DFT results

When Li on Ga's site next to Si on Ga's site in wurtzite GaN [P63mc] (charge 0, spin 1/2, about Cs symmetry) is calculated with r2SCAN on HSE06 geometries, the net spin on all the Ga atoms is -0.02 electrons, the net spin on all the Li atoms is 0.02 electrons, the net spin on all the N atoms is 1.01 electrons and the net spin on all the Si atoms is 0.00 electrons.